Simulation summary

Compound & Symmetry & Method & Remark & Result \\
\hline
WSn3S6Te2 & P3m1 & rVV10 & - & min. optical phonon freq. at Γ (imag. as negative) -86.52 cm-1 \\
Ba3Sr2CaF6 & C2/m & SevenNet-l3i5 (machine-learned potential) & doubtful: it relaxed to a cell whose proportions differ from the given one's by over 8% & volume per atom 29.3 A^3/atom \\